First-principles data

Within r²SCAN, ordered Zn0.5Cd0.5S0.5Se0.5 (space group Cm) (under 1 GPa) is found to have a lattice parameter a of 15.05 Å, a b-axis lattice constant of 4.025 Å, a length of lattice vector c of 7.052 Å, a calculated density of 5.075 g/cc, an average nearest-neighbor distance of 2.411 Å and a shortest Se–X distance (X in the first shell) of 2.447 Å.

ordered Ba2Si0.5Ge0.5O4 (space group Pmn21) (under 16 GPa) was studied in rigid-ion Morse (force field) (remark: without LO-TO splitting), where its ω_max(Γ) equals 1008 1/cm.

Within r²SCAN, Be2C3 (space group Pnnm) (remark: without LO-TO splitting) is found to have an ω_max(Γ) of 1880 1/cm.

Au2Pt (space group Cmcm) was studied in HSE, where its calculated band gap equals 0.00 eV.

Ni4AlGe3 (space group Im-3m) was studied in r²SCAN, where its ΔH_f equals -0.14 eV/atom.

Within HISS, ordered AuGaS1.5Se0.5 (space group C2) (lattice parameters set to Ag2Ga2S3Se values) is found to have a lowest ω_opt(Γ) (< 0 if imaginary) of -26.31 1/cm.

Within LDA, ordered Zr0.5Ti0.25Hf0.25N (space group I4/mmm) (remark: doubtful: it includes the strain energy of another functional's geometry) is found to have a ΔH_f of -2.15 eV/atom.

Within PET-OMat-S (machine-learned potential), InCuAuHf (space group F-43m) (remark: without LO-TO splitting) is found to have an ω_max(Γ) of 135 1/cm.

Within DD-r2SCANH, ceria (ceric oxide) ((001) biaxial strain, ε = +2%) is found to have a calculated band gap of 3.07 eV. Experiment gives unstrained CeO2 (cubic, Fm-3m) a band gap of 3.2 eV.

In3GaAlN5 (space group R3m) was studied in PET-MAD-S 1.6 (machine-learned potential), where its isotropic shear modulus μ (Hill approximation) equals 70.61 GPa, its Young's modulus (Voigt–Reuss–Hill average) equals 184.1 GPa, its c11 equals 264.0 GPa, its c12 equals 102.6 GPa, its c13 equals 85.61 GPa and its c33 equals 333.0 GPa.

Within PET-OMAD-S (machine-learned potential), Ag3Cu2 (space group C2/m) is found to have an isotropic shear modulus μ (Hill approximation) of 29.88 GPa, a Young's modulus (Voigt–Reuss–Hill average) of 83.20 GPa, a highest phonon frequency at q = 0 for the cell used in the calculation of 192.8 1/cm, a ν_VRH of 0.393, a longitudinal sound velocity v_l (polycrystalline) of 4.056 km s⁻¹ and a v_t (polycrystal) of 1.706 km s⁻¹.

Cs4Br2IClF4 (space group Amm2) was studied in SevenNet-l3i5 (machine-learned potential), where its ΔH_f equals -1.90 eV/atom.